Computed values

Task: estimate the r²SCAN+rVV10 result for ClGeI₂Tl (Cm).
Answer: enthalpy of formation -0.63 eV atom⁻¹

Task: estimate the optB86b-vdW result for CaF₂I₂K₂ (I4/mmm).
Answer: enthalpy of formation -2.52 eV atom⁻¹

Task: estimate the DFT-PBE result for MS2-BLi.
Answer: enthalpy of formation -0.18 eV atom⁻¹

Task: estimate the DFT (r2SCAN) result for VWRe (P4mm).
Answer: enthalpy of formation -0.24 eV atom⁻¹

Q: What does hybrid DFT (HSE06) give for phase III KNO₃?
A: The enthalpy of formation is -0.98 eV atom⁻¹.
Experiment gives KNO3 (rhomb) a formation enthalpy of -494.5 kJ/mol (298 K).

Q: What does hybrid DFT (HSE06) give for CsO₃Ta (P4mm)?
A: The enthalpy of formation is -2.63 eV atom⁻¹.

Task: estimate the DFT (r2SCAN) result for In2Pb (P6/mmm).
Answer: enthalpy of formation 0.03 eV atom⁻¹

Task: estimate the r²SCAN+rVV10 result for BiSbS2I2 (P21/m).
Answer: enthalpy of formation -0.44 eV atom⁻¹

Task: estimate the r²SCAN+rVV10 result for BMgO₃Rb (P2₁3).
Answer: enthalpy of formation -2.66 eV atom⁻¹

Task: estimate the hybrid DFT (HSE06) result for AlCuMgSe₃ (Cm).
Answer: enthalpy of formation -0.99 eV atom⁻¹

Q: What does r²SCAN+rVV10 give for BeCN₂ (Pc)?
A: The enthalpy of formation is -0.63 eV atom⁻¹.

Q: What does DFT (r2SCAN) give for ClSSc (Pmmn)?
A: The enthalpy of formation is -2.31 eV atom⁻¹.

Task: estimate the optB86b-vdW result for Na2Ba2P (P-3m1).
Answer: enthalpy of formation -0.50 eV atom⁻¹

Q: What does vdW-DF-cx give for IScSe (Pmmn)?
A: The enthalpy of formation is -1.54 eV atom⁻¹.

Q: What does DFT (r2SCAN) give for L21 MnNi₂Si?
A: The enthalpy of formation is -0.44 eV atom⁻¹.

Task: estimate the DFT-PBEsol result for La₂PbTh (P4/mmm).
Answer: enthalpy of formation -0.31 eV atom⁻¹

Task: estimate the r²SCAN+rVV10 result for GeIrSc (P6̄2m).
Answer: enthalpy of formation -1.03 eV atom⁻¹

Task: estimate the r²SCAN+rVV10 result for InLi₄NaO₄ (Pmmn).
Answer: enthalpy of formation -1.81 eV atom⁻¹

Q: What does DFT (r2SCAN) give for CuO₃RbTe (P2₁/m)?
A: The enthalpy of formation is -1.17 eV atom⁻¹.

Task: estimate the DFT-PBE result for 3R-AgNiO₂ (R3̄m).
Answer: enthalpy of formation -0.58 eV atom⁻¹

Q: What does DFT (r2SCAN) give for AlLaRhSi (Cmcm)?
A: The enthalpy of formation is -0.93 eV atom⁻¹.

Task: estimate the DFT-PBEsol result for Ag₉Cu₈Ga₂₁O₃₆ (P3̄m1).
Answer: enthalpy of formation -1.39 eV atom⁻¹

Q: What does HSE06+D3 give for Li2Ca2Se3 (R-3m)?
A: The enthalpy of formation is -1.96 eV atom⁻¹.

Task: estimate the DFT (r2SCAN) result for PdRhScSn (F4̄3m).
Answer: enthalpy of formation -0.87 eV atom⁻¹